DFT results

When the 193Ir Mössbauer spectrum of Zr3Ir2Zn [Pmma] is calculated with r²SCAN, the quadrupole splitting (QS) at the Ir site is -3.09 mm/s, the principal component of the electric field gradient at the iridium site is -18.8 ×10²¹ V/m² and the EFG asymmetry parameter η at the Ir site is 0.66.
We ran r²SCAN on a neutral vacant platinum site in PtCaSi<sub>3</sub> [I4mm] (Pt-rich limit) (remark: ends as Si on Pt's site beside a vacancy of Si) and found that its Δμ<sub>tot</sub> is 0.0 μ_B.
When LaTaN3 [Cm] is calculated with r²SCAN, the La a-axis RMS displacement at 298 K is 0.066 Å, the root-mean-square displacement of lanthanum atoms along b at 298 K is 0.066 Å, the r.m.s. amplitude of thermal vibration of La along the c-axis at T = 298 K is 0.077 Å, the Ta a-axis RMS displacement at 298 K is 0.060 Å, the root-mean-square displacement of tantalum atoms along b at 298 K is 0.052 Å and the r.m.s. amplitude of thermal vibration of Ta along the c-axis at T = 298 K is 0.063 Å.
When Sc4CoCu2Zn [R-3m] is calculated with r²SCAN, the Weiss temperature θ<sub>W</sub> is 109 K.
We ran r²SCAN on the 197Au nuclear gamma resonance (NGR) spectrum of AuBa<sub>4</sub> [I4<sub>1</sub>/amd] and found that its quadrupole splitting (QS) at the Au site is -3.58 mm/s, its principal component of the electric field gradient at the gold site is -33.7 ×10²¹ V/m² and its EFG asymmetry parameter η at the Au site is 0.00.
We ran r2SCAN + spin-orbit coupling on GdBiO3 [R-3] and found that its orbital moment per Gd atom (M ∥ c) is 0.016 μ_B and its orbital moment per Gd atom (M ∥ a) is 0.016 μ_B.
We ran r²SCAN on Tl2MoO4 [C2] and found that its Tl a-axis RMS displacement at 298 K is 0.186 Å, its root-mean-square displacement of thallium atoms along b at 298 K is 0.186 Å, its r.m.s. amplitude of thermal vibration of Tl along the c-axis at T = 298 K is 0.177 Å, its Mo a-axis RMS displacement at 298 K is 0.141 Å, its root-mean-square displacement of molybdenum atoms along b at 298 K is 0.146 Å and its r.m.s. amplitude of thermal vibration of Mo along the c-axis at T = 298 K is 0.139 Å.
When Rb<sub>8</sub>I<sub>4</sub>Br<sub>3</sub> [C2/m] is calculated with r2SCAN+rVV10, the electron band mass is 0.90 m_e.
When Ir<sub>2</sub>BaB<sub>2</sub> [I4/mmm] is calculated with r²SCAN, the principal component of the electric field gradient at the iridium site is 33.6 ×10²¹ V/m² and the EFG asymmetry parameter η at the Ir site is 0.00.
We ran r2SCAN + spin-orbit coupling on Pd<sub>2</sub>FeTe<sub>2</sub> [Ibam] and found that its orbital moment per Te atom (M ∥ a) is 0.007 μ_B and its orbital moment per Te atom (M ∥ c) is 0.020 μ_B.
We ran r2SCAN+rVV10 with HSE06 band edges on monoclinic TaSb<sub>2</sub>(10-1) deposited on rhombohedral GeTe(11-20) (remark: this method failed a lab check: a barrier's change between two metals on one substrate) and found that its p-type Schottky barrier is -0.14 eV.
When AuPtSr<sub>2</sub> [P4/mmm] is calculated with r²SCAN, the principal component of the electric field gradient at the gold site is 2.81 ×10²¹ V/m², the EFG asymmetry parameter η at the Au site is 0.00, the magnitude of the Au quadrupole coupling constant is 37.2 MHz and the max. NQR freq. (Au) is 18.6 MHz.
When IrTaB<sub>3</sub> [Cmcm] is calculated with r²SCAN, the EFG asymmetry parameter η at the Ta site is 0.21, the principal component of the electric field gradient at the iridium site is -10.7 ×10²¹ V/m² and the EFG asymmetry parameter η at the Ir site is 0.74.
We ran r²SCAN on NpPa<sub>3</sub>Li<sub>4</sub>Se<sub>8</sub> [R-3m] and found that its average Bader volume of Li is 4.0 Å³, its average Bader volume of Pa is 22.5 Å³, its average Bader volume of Np is 21.9 Å³ and its average Bader volume of Se is 34.2 Å³.
When Sn<sub>3</sub>MgBa<sub>4</sub>O<sub>12</sub> [Im-3m] is calculated with r²SCAN, the magnon stiffness constant D is 932 meV Å² and the micromagnetic exchange constant is 2.6 pJ/m.
When BaRu(BO3)2 [R-3] is calculated with r2SCAN shifted to the HSE06 gap, the direct-transition absorption coefficient α(589 nm) is 25 per μm.